Calculated properties

Sc₁₀Ge₄N₃ (space group #139); r²SCAN+D3(BJ); N(E) within ~0.4 eV of EF 0.572 states/eV per atom
Ba₃In₃Ga₂ (space group #194), neutral N interstitial, 32-atom simulation cell; HISS; N(E) within ~0.4 eV of EF 0.365 states/eV per atom
PtPd₂Ag₆ (space group #12), Au on the Ag site (next to 8 Ag, 1 Pd and 3 Pt), 4.17% Au doping; PBEsol; N(E) within ~0.4 eV of EF 0.341 states/eV per atom
PdNiGe (space group P4/nmm); LDA; N(E) within ~0.4 eV of EF 0.226 states/eV per atom
A-site-ordered perovskite LuFe₄Cu₃O₁₂, neutral vacancy on the Fe sublattice, 40-atom simulation cell; PBEsol; N(E) within ~0.4 eV of EF 0.511 states/eV per atom; DOS spin polarization near EF -36.52 %; total spin magnetic moment of the cell 11.75 μB; largest atomic spin magnetic moment 1.540 μB
MnCu3Te4 (space group P-43m), neutral Cu vacancy, 32-atom cell; PBEsol; N(E) within ~0.4 eV of EF 0.549 states/eV per atom; DOS spin polarization near EF 35.06 %; total spin magnetic moment of the cell 7.378 μB; largest atomic spin magnetic moment 2.907 μB
NbIrNi₄ (space group #216); rVV10; N(E) within ~0.4 eV of EF 1.108 states/eV per atom
Zr₃Ti₂Pt₃ (space group #193), neutral Ti self-interstitial, 32-atom simulation cell; r2SCAN; N(E) within ~0.4 eV of EF 0.965 states/eV per atom
AuCu₅Ga₂ (space group #139); r²SCAN+SOC; N(E) within ~0.4 eV of EF 0.289 states/eV per atom
V₂MoSe₆ (space group #2), W on the Mo site, 1/4 substitution; r²SCAN+D3(BJ); N(E) within ~0.4 eV of EF 0.403 states/eV per atom
In₃AsS₂ (space group #71), neutral vacancy on the S sublattice, 30-atom simulation cell; HISS; N(E) within ~0.4 eV of EF 0.215 states/eV per atom
NiCu₂Al (space group #8); HSE06; N(E) within ~0.4 eV of EF 0.286 states/eV per atom
FePt₃ (space group #123), Ta on the Fe site, 1/8 substitution; r2SCAN; N(E) within ~0.4 eV of EF 0.685 states/eV per atom; DOS spin polarization near EF -2.88 %; total spin magnetic moment of the cell 5.206 μB; largest atomic spin magnetic moment 3.548 μB
AgGa₂Se₄ (space group #82); LDA; N(E) within ~0.4 eV of EF 0.620 states/eV per atom
MoAl₅ (space group #182); HSE06; N(E) within ~0.4 eV of EF 0.150 states/eV per atom
Au₂Cu₂Sn (space group #127), neutral vacancy on the Cu sublattice, 30-atom simulation cell; r²SCAN+SOC; N(E) within ~0.4 eV of EF 0.275 states/eV per atom